DFT results

Mg2SnSiO6 (R3) by PBE → elastic constant C33 248.2 GPa, elastic constant C44 70.51 GPa, Poisson's ratio (Hill average) 0.260, longitudinal speed of sound in a polycrystal 7.622 km/s, transverse speed of sound in a polycrystal 4.341 km/s, elastic Debye temperature 660.2 K
titanium tungsten carbide TiWC2 (Pmm2) by PBEsol → bulk modulus 293 GPa
L1₁-ordered PtCu, +1% (0001) biaxial strain by SCAN → mean Fermi velocity 7.727 10⁵ m/s, energy relative to the unstrained cell 2.962 meV/atom, mean in-plane stress, positive in tension 3.741 GPa
intermetallic NiCuIn3 (P3m1), ε_[1-100] = -1%, uniaxial by PBEsol → lattice constant a 4.408 Å, lattice constant c 5.279 Å, density 8.658 g/cm³, mean distance to the nearest neighbour 2.625 Å, shortest distance from Cu to its first shell of neighbours 2.633 Å, longest distance from Cu to its first shell of neighbours 2.973 Å
RhNi (R-3m) by WC → density of states within about 0.2 eV of the Fermi level 1.665 states/eV per atom, mean Fermi velocity 3.237 10⁵ m/s, spin polarisation near the Fermi level -24.60 %, largest spin moment on one atom 0.744 μB
lutetium cadmium sulfide Lu2CdS4 (Fd-3m), +0.8% (001) biaxial strain by MACE-MPA-0 (machine-learned potential) → energy relative to the unstrained cell 0.715 meV/atom, mean in-plane stress, positive in tension 0.580 GPa
W2Ta2STe7 (Cm) by rev-vdW-DF2 → density 9.063 g/cm³, mean distance to the nearest neighbour 2.676 Å, lattice constant a 28.32 Å, lattice constant b 3.557 Å, lattice constant c 6.168 Å, β of the conventional cell 102.6 °
intermetallic TaNbRu6 (P4/mmm), +1.6% (001) biaxial strain by PBE → density of states within about 0.2 eV of the Fermi level 1.138 states/eV per atom
tetra-auricupride (AuCu), -0.5% (001) biaxial strain by EAM (force field) → lowest optical phonon at the zone centre (negative if imaginary) 146.9 cm⁻¹
SrMnSi2 (I4/mmm), at 4 GPa by LAK → calculated band gap 0.0 eV
Au2CuSn3 (P-3m1), -2% uniaxial strain along [1-100] by PBEsol → mean transverse strain 0.680 %
PbSnGeSe4, two-dimensional crystal by MS2 → density of states within about 0.2 eV of the Fermi level 0.371 states/eV per atom
TaSiC2 (P3m1) by PBE → elastic constant C33 398.2 GPa, elastic constant C44 50.58 GPa, Poisson's ratio (Hill average) 0.308, longitudinal speed of sound in a polycrystal 6.414 km/s, transverse speed of sound in a polycrystal 3.375 km/s, elastic Debye temperature 485.8 K
MnNF (Pmn2_1), ε_[001] = +2%, uniaxial by PBEsol → longest distance from F to its first shell of neighbours 2.185 Å, mean transverse strain -0.427 %
BaSrZr2O6 (Cmcm), -0.8% biaxial strain in the (001) plane by MACE-MPA-0 (machine-learned potential) → energy relative to the unstrained cell 1.652 meV/atom, mean in-plane stress, positive in tension -2.220 GPa
K2CuClBr2 (P3m1) by PET-OMat-S (machine-learned potential) → lowest optical phonon at the zone centre (negative if imaginary) -56.30 cm⁻¹